First-principles data

| Compound | System | Functional | Remark | Result |
|---|---|---|---|---|
| free-standing (100) slab of polar orthorhombic (Pca21) ZrO2 with 6 cation layers | polar axis c, 1×2 cell, bare, doped with 1 N for O and 1 F for O per 51 Å² cell, dopants in the second cation layer | LDA on r²SCAN+rVV10 geometries | not checked against measurements; the doped film is only metastable | N doping energy relative to HF and NH3 as reactants and H2O as product 1.673 eV per N; dopant-induced shift in the vacuum-level step ΔE_vac (dopant side minus far side) -0.30 eV |
| free-standing (001) slab of polar orthorhombic (Pca21) Hf0.5Zr0.5O2 with 6 cation layers | polar axis c, Hf and Zr in alternate planes, 1×2 cell, with 2 × (OH⁻ added on the positive face and H⁺ added on the negative face), doped with 1 N for O and 1 F for O per 53 Å² cell, dopants in the outermost cation layer at the polarization's negative face | r²SCAN+rVV10 | not checked against measurements | N doping energy relative to HF and NH3 as reactants and H2O as product 0.126 eV per N |